Calculations on a Zn atom (bonded to 4 O; 3.23 Å from the defect) at interstitial H (charge -1; as a hydroxyl; nearest metals Zn at 2.4 Å, Ga at 2.6 Å, In at 2.6 Å, In at 2.7 Å and Ga at 2.9 Å) in low-density amorphous InGaZnO₄ (5.24 g/cm³) with r2SCAN (remark: not checked against measurements; a learned potential made the glass; metals trap two of the electrons, and in HSE06 such forms are almost never as stable as charge +1; without the cell's charged background, about 0.2 eV higher per unit of positive charge; with the core hole its sign may differ) yield an initial-state Zn 1s binding-energy shift (relative to its element's mean in the defect-free film) of -0.14 eV and an initial-state Zn 1s binding-energy shift (relative to the same atom without the defect) of 0.13 eV.